First-principles data

1. GaCa₃NaSb₂Te₂ [P2₁/c]: r²SCAN mass density 4.31 g cm⁻³, energy above the lowest-energy combination of other phases 37 meV/atom, cohesive energy 3.40 eV per atom
2. TaNiNdCaO₆ [P1̄]: r2SCAN+U (remark: 4f moments left out) total magnetic moment per atom 0.00 μB per atom
3. strontium ytterbium oxide Sr₃YbO₄ [Pm3̄m]: r²SCAN rigidity modulus 66 GPa, elastic modulus 162 GPa
4. scandium nickel boride Sc₃Ni₇B₂ [R3̄m]: r²SCAN bulk modulus B_0 171 GPa
5. NiPt₃ intermetallic [R3̄m]: r²SCAN (remark: the magnetic order is undecided) magnetization 0.33 T, absolute value of the spin polarization at E_F 17 %, FM stabilisation energy against the most favourable competing order 1 meV per magnetic atom
6. palladium rhodium telluride Pd₃₀Rh₆Te₂₃ [P1]: r²SCAN formation energy -0.34 eV per atom
7. boron nitride [R3m]: HSE06 formation energy -1.28 eV per atom; vs experiment: BN (hexagonal, P63/mmc): formation enthalpy -254.4 kJ/mol (298 K)
8. Zr3WRe5 [R-3], (10-11) surface: r²SCAN surface energy 3.13 J/m^2
9. Sn₁₂Zn₁₂As₆P₁₇N [P1]: r2SCANh computed band-gap energy 1.12 eV
10. zinc tin nitride [Pmc2₁]: r²SCAN rigidity modulus 71 GPa, elastic modulus 184 GPa
11. In₆AgTl₃Li₂Se₁₂ [C2/m]: r2SCAN+rVV10 total magnetic moment per atom 0.00 μB per atom
12. scandium nitride Sc₆N₅ [C2/m]: r²SCAN total magnetic moment per atom 0.00 μB per atom
13. dysprosium iron silicide DyFeSi [P4/nmm]: r²SCAN rigidity modulus 50 GPa, elastic modulus 127 GPa
14. barium gold iodide Ba₂AuI₃ [P2₁/m], (112)-oriented surface: r²SCAN surface energy 0.25 J/m^2
15. K2RuH6 [Fm-3m]: r2SCAN+rVV10 formation energy -0.02 eV per atom
16. Bi₂Ge₃Se₆ [Cm]: r2SCAN+D4 elongation of the Wulff polyhedron 1.06, percentage of total facet area from the dominant form in the equilibrium morphology 55 %